Al3 As5 B2 (R3m), (112̄0) facet, 7.5 Å slab / mTASK / electron affinity: 3.73 eV